Computed values

a 5-atom Pt cluster on Co(0001), lowest form found, unreacted with the surface
functional: RPBE
remark: the same calculation in r2SCAN+rVV10 missed its lab check; a larger cell may hold a lower, longer shape
Eb/n relative to isolated adatoms (positive = attractive): 0.28 eV
energy to remove one atom from the cluster as an isolated adatom: 0.40 eV
energy per atom above the bulk-metal reference: 0.16 eV
cluster binding energy per atom with respect to atoms in vacuum (> 0 if bound): 4.67 eV
E_frag (3 + 2 atoms, fragments adsorbed): 0.38 eV

PSG with a 1:8 P:Si atomic ratio (modeled as Si32P4O74), reaction Si-O + H2 → Si-H + H-O of one molecule with one Si-O bond, site selected as typical, Si–O distance 1.62 Å, first shell of 4 O for the attacked Si and 2 Si for the leaving O, Si–O–Si = 137°
functional: r2SCAN+rVV10
remark: the glass is a bond-switching model
ΔZPE of the pre-reaction complex (vs. free molecule + bare glass): 0.09 eV
transition-state ΔZPE with respect to the free molecule and the bare glass: 0.12 eV
zero-point energy correction to the reaction energy (relative to the free gas and the empty glass): 0.26 eV

free-standing Hf0.5Zr0.5O2 slab (parent phase: polar orthorhombic Pca21, orientation: (001), cation layers: 6), spontaneous polarization along c, Hf and Zr on alternating atomic planes, positive surface decorated with F⁻ and negative surface with H⁺, each at 1 per 26 Å²
functional: LDA on r2SCAN+rVV10 geometries
remark: not checked against measurements
γ_surf (mean of both faces, relative to the crystal and free HF at 0 K): 1.25 J/m²
ΔE vs. bulk m-phase (P21/c) and free HF at 0 K: 388.5 meV per cation
parent bulk phase energy with the monoclinic (P21/c) bulk set to zero: 43.9 meV per cation

polar orthorhombic (Pca21) ZrO2, (111) film at 0% biaxial strain, lowest unconstrained path found for polarization reversal in 32 formula units
functional: DFT (LDA)
remark: not checked against measurements
ferroelectric switching barrier: 39.4 meV per formula unit